AgFeF4 (space group Cmmm), -1.5% uniaxial strain along [100]; DFT-PBEsol; longest distance from Fe to its first shell of neighbours 2.018 Å; mean transverse strain 0.520 %
FeMnNi2 (space group Pmmm), +0.8% biaxial strain in the (001) plane; DFT-PBEsol (remark: not the ground state); longest distance from Fe to its first shell of neighbours 2.492 Å; strain normal to the (001) plane -0.380 %
FeNi (space group C2/m), +1.5% biaxial strain in the (001) plane; DFT-PBEsol; longest distance from Fe to its first shell of neighbours 2.576 Å; strain normal to the (001) plane -1.464 %
CoFe2Ni5 (space group Pmmm), -1.6% biaxial strain in the (100) plane; DFT-PBEsol; longest distance from Fe to its first shell of neighbours 2.475 Å; strain normal to the (100) plane 1.820 %
CoFe (space group Cmmm); DFT-PBEsol; longest distance from Fe to its first shell of neighbours 2.425 Å
FeNi7 (space group Cmmm), +2.4% uniaxial strain along [001]; DFT-PBEsol; longest distance from Fe to its first shell of neighbours 2.517 Å; mean transverse strain -0.702 %
FeNaO6Sn2 (space group C2/c), -1.6% biaxial strain in the (001) plane; DFT-r2SCAN (remark: not the ground state); longest distance from Fe to its first shell of neighbours 2.099 Å; strain normal to the (001) plane 1.825 %
CoFeMnNi5 (space group Pmm2), +3.6% biaxial strain in the (001) plane; DFT-PBEsol; longest distance from Fe to its first shell of neighbours 2.566 Å; strain normal to the (001) plane -4.386 %
FeNi6Pt (space group Cmcm), +0.75% biaxial strain in the (010) plane; DFT-PBEsol; longest distance from Fe to its first shell of neighbours 2.529 Å; strain normal to the (010) plane -0.550 %
Co9Fe (space group Amm2), -2% uniaxial strain along [010]; DFT-PBE; longest distance from Fe to its first shell of neighbours 2.531 Å; mean transverse strain 0.646 %
FeSb (space group Cmcm), -2.4% biaxial strain in the (001) plane; DFT-PBEsol; longest distance from Fe to its first shell of neighbours 2.562 Å; strain normal to the (001) plane 1.990 %
FeNiP (space group Pm), -2% biaxial strain in the (010) plane; DFT-PBE; longest distance from Fe to its first shell of neighbours 2.711 Å; strain normal to the (010) plane 2.167 %
Co2Fe4Mn (space group Fmm2); DFT-PBE; longest distance from Fe to its first shell of neighbours 2.467 Å